Simulation summary

| formula | symmetry | case | functional | remark | result |
|---|---|---|---|---|---|
| Zr3V2Zn | P4/mmm | - | HISS | not the ground state; doubtful: the run may have ended in a false, metastable or unconverged electronic or spin state | density of states within about 0.2 eV of the Fermi level 1.065 states/eV per atom |
| orthorhombic molybdenum monoboride | - | - | HSEsol | - | density of states within about 0.2 eV of the Fermi level 0.336 states/eV per atom; mean Fermi velocity 7.577 10⁵ m/s |
| Al₂FeMn | P4/mmm | -1% isotropic strain within the (100) plane | LDA | - | density of states within about 0.2 eV of the Fermi level 0.872 states/eV per atom; mean Fermi velocity 2.614 10⁵ m/s; spin polarisation near the Fermi level -48.72 %; largest spin moment on one atom 1.972 μB |
| Pt₄SiGe₃ | Pmm2 | cell parameters taken from Sn₄SiGe₃ | PBEsol | - | density of states within about 0.2 eV of the Fermi level 0.924 states/eV per atom |
| YGe₂ | P6/mmm | cell parameters taken from YSi₂ | r2SCAN-L | - | density of states within about 0.2 eV of the Fermi level 0.551 states/eV per atom; mean Fermi velocity 7.154 10⁵ m/s |
| Mo₃Ta₂N₅ | P6̄m2 | - | AM05 | - | density of states within about 0.2 eV of the Fermi level 0.409 states/eV per atom |
| W3N | P6322 | - | TM | - | density of states within about 0.2 eV of the Fermi level 0.509 states/eV per atom |
| ZnRh₃W₂ | P4/mmm | - | optB86b-vdW | - | density of states within about 0.2 eV of the Fermi level 0.527 states/eV per atom |